DFT results

- Co interstitial in hydrogenated amorphous silicon carbonitride (a-SiCN:H, 39 at.% H), q = +3 e, Fermi level in mid-gap, arithmetic mean over the global-minimum sites of the cells: r2SCAN+rVV10 on r2SCAN geometries (remark: not checked against measurements; the glass is a bond-switching model; charge or spin leaves the guest in some cells; the glass settled further in some cells) formation energy in the Co-rich limit (bulk Co reference) 7.28 eV, solution energy (atomic Co reference) 2.38 eV
- pair of neutral Mn and Ga atoms in vacuum, zero of energy at infinitely separated atoms, lowest electronic state obtained: scalar-relativistic LDA (remark: not checked against measurements) potential energy of interaction with the atoms 0.6 Å apart 658.4 eV, potential energy of interaction with the atoms 0.7 Å apart 385.6 eV, potential energy of interaction with the atoms 0.8 Å apart 237.0 eV, potential energy of interaction with the atoms 0.9 Å apart 146.5 eV, potential energy of interaction with the atoms 1 Å apart 90.67 eV, potential energy of interaction with the atoms 1.1 Å apart 56.83 eV
- 4H-SiC [P63mc], interstitial Co, 4H polytype, charge 0, spin 1/2, about Cs symmetry, nucleus: C with 4 Si at 1.84 to 1.97 Å and 1 Co at 2.03 Å, 2.03 Å from the atom with the most spin: r2SCAN on HSE06 geometries (remark: this charge is never the stable one) spin density integrated over the atom's Voronoi cell 0.023 electrons
- F⁻ + CFCCF⁺ ion-pair channel of gas-phase C3F3 under electron impact, parent molecule: trifluoropropargyl radical: CCSD(T)//ωB97X-D3(BJ) (remark: not checked against measurements) thermochemical threshold E_th(0 K) 10.28 eV
- clean molybdenum (110) surface, reaction Hhfac → C5HF6O2* + H* (by C-H scission; Hhfac = hexafluoroacetylacetone (enol)), simulation cell cross-section 1.12 nm²: optB88-vdW//r2SCAN+rVV10 (remark: not checked against measurements) reaction energy from the separated reactants to the adsorbed products, with the surface annealed -3.42 eV
- γ-titanium monohydride [P42/mmc]: rev-vdW-DF2 maximum phonon frequency without LO-TO splitting 1451 cm⁻¹, E_ZPE 0.142 eV per atom, vibrational contribution to the molar entropy at 298 K, per mole of formula units 30.3 J/(mol K)
- Ir(acac)3 adsorbed on Ir(111) precovered with 3.7 NH per nm², 1.61 nm² cell, acac: acetylacetonate: optB88-vdW//rev-vdW-DF2 (remark: the same calculation in rev-vdW-DF2 missed its lab check on clean surfaces; the search may have missed a lower arrangement of the layer; it binds differently on the clean surface) ΔΔE_ads vs. clean surface (positive = weaker binding) 0.74 eV
- the aqueous reaction SiF(NHSiH3)3 + H3PO4 → SiH3(NH2) + SiF(NHSiH3)2(OP(O)(OH)2), undissociated molecules at 1 mol/L in pure water, no explicit solvent: ωB97M-V/C-PCM//B3LYP-D4 (remark: checked against only a few measurements) G(products) − G(reactants) at 25 °C -28.7 kJ/mol
- amorphous In-Ga mixed oxide with a molar In-to-Ga ratio of 3:1, Ga atom (bonded to 4 O; 3.16 Å from the defect) at an O vacancy holding two H (charge 0; as two H on metals; the missing O was bonded to 2 In and 2 Ga; nearest metals Ga at 2.1 Å, In at 2.1 Å, Ga at 2.2 Å, In at 2.5 Å and Ga at 3.3 Å): LAK on r2SCAN geometries (remark: such values missed their lab check; a learned potential made the glass; the sign means little, as η is near 1) nuclear quadrupole coupling constant C_Q of ⁷¹Ga -12.4 MHz
- amorphous InGaZnO4 with 6.9 OH per nm², reaction O-AlMe(OiPr)* + H2O → O-Al(OH)(OiPr)* + CH4 (co-reactant's ligand exchange; following O-H* + AlMe2(OiPr) → O-AlMe(OiPr)* + CH4; the grafted Al is bonded to two O of the surface), 1.16 nm² cell: transition-state theory on rev-vdW-DF2//r2SCAN+rVV10 (remark: r2SCAN+rVV10 missed its lab check on barriers; one patch of a glass that a learned potential made) log₁₀ of the rate of crossing the barrier from the gas, per free site, in s⁻¹, at p = 1 Torr and T = 100 °C -4.1, log₁₀ of the rate of crossing the barrier from the gas, per free site, in s⁻¹, at p = 1 Torr and T = 200 °C -2.8, log₁₀ of the rate of crossing the barrier from the gas, per free site, in s⁻¹, at p = 1 Torr and T = 300 °C -2.0, log₁₀ of the rate of crossing the barrier from the gas, per free site, in s⁻¹, at p = 1 Torr and T = 400 °C -1.4, log10 of the surface reaction rate constant in s⁻¹, starting from the adsorbed state, at 100 °C -3.4, log10 of the surface reaction rate constant in s⁻¹, starting from the adsorbed state, at 200 °C -0.1
- Nb-substituted SrTiO3 perovskite (2 Nb replacing Ti, 1 Sr vacancy, 4-f.u. cell), minimum-energy configuration among those examined, symmetry C2, at zero applied stress: r2SCAN+rVV10 (remark: not checked against measurements) effective coordination number (ECoN) of Ti 5.8, greatest distance of any Ti atom from its ideal site 0.11 Å, average bond length at the Nb sites 1.969 Å, length of the shortest bond to any niobium atom 1.892 Å, effective coordination number (ECoN) of Nb 5.7, greatest distance of any Nb atom from its ideal site 0.13 Å
- Si4O5N2/Si(001) interface, Si dangling bond (backed by three Si, a centre of the Pb family) with added OH near the interface, 0.9 angstroms inside the silicon from interface 1: r2SCAN (remark: one site in one model; this method missed its lab check) O-H bond length, charge state 0 0.966 Å, ω_e of the O-H stretch, charge state 0 3679 cm⁻¹, anharmonically corrected O-H stretching frequency, q = 0 3474 cm⁻¹, harmonic ω(O-D) at charge state 0 2678 cm⁻¹, anharmonic O–D stretching-mode wavenumber (q = 0) 2569 cm⁻¹